Computed values

Compound, Symmetry, System, Theory, Remark, Result
lithium strontium orthosilicate (Li2SrSiO4), I-42m, -, GW (G0W0@HSE06), -, theoretical band gap 8.4 eV
BaPbTi2O6, Pmm2, -, GGA-PBEsol, without LO-TO splitting, highest Γ-point phonon frequency 676 1/cm
stannite Cu2HgGeTe4, I-42m, on the lattice of Cu2HgSiTe4, HSE, -, theoretical Eg^dir 0.448 eV
CoCu5, P2/m, -, EAM (force field), -, volume 12 A^3/atom
Nb4Co4Ga2BiSb, I-4, -, HSEsol, -, volume 16 A^3/atom
BaPb4SnS6, C2/m, -, HSE, -, "maximum phonon frequency at Γ (simulation cell) 242.4 1/cm; E_mix (ref. Ba5SnS6 and Pb5SnS6, both C2/m) 3.722 meV atom⁻¹"
In4B2P3As3, P3m1, at a pressure of 4 GPa, r2SCAN+rVV10, -, volume 21 A^3/atom
PdAl2, Fm-3m, -, r²SCAN, -, N(E) within ~0.2 eV of EF 0.368 states/eV per atom; mean Fermi velocity ⟨vF⟩ 11.06 10⁵ m/s; GH 38.46 GPa; Young's modulus (Voigt–Reuss–Hill average) 104.4 GPa; C11 164.7 GPa; C12 99.80 GPa